Mg5Al2 (C2/m) by PBE → formation energy 0.01 eV/atom
HfO4Sn (P2_1/m), (010)-oriented surface, 3.5 Å slab by RPBE (remark: doubtful: it includes the strain energy of another functional's geometry) → surface energy 0.77 J/m2